Computed values

PBE gives monoclinic HfNbV2O8 (C2/m, monoclinic) (ferromagnetic order) a largest spin moment on one atom of 1.428 μB.

PBE+U gives rhombohedral VAlO3 (R3c, rhombohedral) (spins antiparallel between neighbouring (0001) planes) a largest spin moment on one atom of 1.863 μB and an energy relative to the ferromagnetic start of 22.73 meV per V atom.

PBE+U predicts that rhombohedral Mn2CoMoO6 (R3, rhombohedral) has a largest spin moment on one atom of 4.600 μB.

PBE gives monoclinic CrFe3P2 (Pm, monoclinic) a largest spin moment on one atom of 2.000 μB.

PBE+U gives orthorhombic Na5NiO4 (Pmn21, orthorhombic) a largest spin moment on one atom of 2.020 μB.

PBE predicts that orthorhombic HfTi2VS8 (Pmmm, orthorhombic) (under biaxial strain of -2% in the (100) plane) has a largest spin moment on one atom of 1.036 μB, an energy relative to the unstrained cell of 6.499 meV/atom and a mean in-plane stress, positive in tension of -2.667 GPa.

PBE+U predicts that Rb3FeCo2F9 (P63/mmc) has a largest spin moment on one atom of 3.800 μB.

PBEsol predicts that monoclinic Mn2STe (Pm, monoclinic) has a largest spin moment on one atom of 3.517 μB.